DFT results

a single W adatom on bare InP(110)
functional: r2SCAN+rVV10
distance to the nearest P atom (at the easiest hop's saddle): 2.40 Å
height above the clean surface's outermost atom (at the easiest hop's saddle): -0.21 Å
Bader charge (at the easiest hop's saddle): 0.52 e
magnitude of its Hirshfeld spin moment (at the easiest hop's saddle): 2.98 μB